formula & space group & method & result \\
\hline
NiRe$_{2}$O$_{8}$·4H$_{2}$O & P-1, No. 2 & r2SCAN+U+rVV10 & Ni magnetic moment 1.73 μB \\
Ba2MnReO6 & Fm-3m & r2SCAN+U & Mn magnetic moment 4.20 μB; Re magnetic moment -0.40 μB \\
BaSr$_{5}$Ca$_{6}$ & Immm, No. 71 & r2SCAN meta-GGA & Ba magnetic moment 0.07 μB \\
La$_{3}$ScMg$_{2}$ & P4/mmm, No. 123 & r2SCAN meta-GGA & Sc magnetic moment 0.10 μB \\
MnAu$_{3}$Zn$_{4}$ & I4/mmm, No. 139 & r2SCAN meta-GGA & Mn magnetic moment 4.03 μB \\
BaPdRuO$_{6}$ & P312, No. 149 & r2SCAN meta-GGA & Ru magnetic moment 1.03 μB \\
RbCa$_{2}$PuCl$_{8}$ & P2/m, No. 10 & r2SCAN+U & Pu magnetic moment 4.72 μB \\
Li$_{2}$SrNpF$_{8}$ & C2, No. 5 & r2SCAN+U & Np magnetic moment 2.62 μB \\
RbFeCrTe$_{3}$ & P2$_{1}$/m, No. 11 & r2SCAN+rVV10 & Fe magnetic moment 3.26 μB; Cr magnetic moment -3.12 μB \\
Ta2Fe & I4/mmm & r2SCAN meta-GGA & Ta magnetic moment -0.26 μB; Fe magnetic moment 1.80 μB \\
CuP$_{3}$O$_{9}$ & P2$_{1}$2$_{1}$2$_{1}$, No. 19 & r2SCAN meta-GGA & Cu magnetic moment 1.12 μB \\
Sr$_{3}$Rh$_{2}$O$_{7}$ & I4/mmm, No. 139 & r2SCAN meta-GGA & Rh magnetic moment 0.58 μB \\
MgCd2RuO6 & P21/c & r2SCAN meta-GGA & Ru magnetic moment 1.13 μB \\
Ti$_{3}$SCl$_{7}$ & P3, No. 143 & r2SCAN+U+rVV10 & Ti magnetic moment 0.81 μB \\
NaTlWF6 & P-31c & r2SCAN+U & W magnetic moment 0.95 μB; F magnetic moment 0.03 μB \\
Mn$_{3}$Pd$_{4}$Ag & Pmmm, No. 47 & r2SCAN meta-GGA & Ag magnetic moment 0.04 μB \\
Ca6Sn2P & P-62m & r2SCAN meta-GGA & Sn magnetic moment -0.07 μB \\
Rb$_{2}$NiMnCl$_{6}$ & R-3m, No. 166 & r2SCAN+U+rVV10 & Mn magnetic moment 4.42 μB \\
FeCo$_{4}$ & I4/m, No. 87 & r2SCAN meta-GGA & Fe magnetic moment 2.99 μB; Co magnetic moment 2.03 μB \\
PbEuF$_{7}$ & P2$_{1}$, No. 4 & r2SCAN meta-GGA & Eu magnetic moment 5.86 μB \\
Ag2MnInSe4 & I-4 & r2SCAN+rVV10 & Mn magnetic moment 4.01 μB; Se magnetic moment -0.07 μB \\
Ga$_{3}$Cm(BO$_{3}$)$_{4}$ & R32, No. 155 & r2SCAN meta-GGA & magnetic moment per Cm site 6.46 μB \\
FeCoIrAl & F-43m, No. 216 & r2SCAN meta-GGA & Fe magnetic moment 3.22 μB; Co magnetic moment 1.63 μB; Ir magnetic moment 0.44 μB; Al magnetic moment -0.04 μB \\
TlZnPuS$_{3}$ & Cmcm, No. 63 & r2SCAN+rVV10 & Pu magnetic moment 4.73 μB \\
Li2AgIrCl8 & P-1 & r2SCAN meta-GGA & Ir magnetic moment 0.24 μB \\
CuNiI4 & C2 & r2SCAN+U+rVV10 & Cu magnetic moment -0.10 μB; Ni magnetic moment 1.50 μB \\
Sc2Pt3Al9 & C2/c & r2SCAN meta-GGA & Sc magnetic moment 0.28 μB \\
BaLaCoO$_{4}$ & Cm, No. 8 & r2SCAN+U & Co magnetic moment 2.07 μB \\
Ba$_{8}$Ag$_{2}$Ga & Cm, No. 8 & r2SCAN meta-GGA & Ga magnetic moment -0.12 μB \\
La$_{3}$ScSb$_{2}$ & Immm, No. 71 & r2SCAN+rVV10 & Sc magnetic moment 0.68 μB; Sb magnetic moment -0.04 μB \\
CrPt$_{5}$Sb & P4/mmm, No. 123 & r2SCAN meta-GGA & Cr magnetic moment 3.25 μB \\
ZrMnAu$_{6}$ & C2/m, No. 12 & r2SCAN meta-GGA & Mn magnetic moment 4.36 μB \\